copper dialuminide (CuAl₂) (I4/mcm, #140), La dissolved, Δμi ≤ 0 and vacancy E_f ≥ 0 as the only bounds on the rich limits, no limits from other compounds
functional: PBEsol on r²SCAN geometries
remark: the same calculation in r2SCAN missed its lab check; this route is in doubt
activation energy for Al-vacancy-mediated diffusion at equilibrium under Cu-rich conditions, referenced to the most stable site: 1.72 eV
Al-rich equilibrium activation enthalpy of diffusion via V_Al, with its most stable site as the zero of energy: 1.98 eV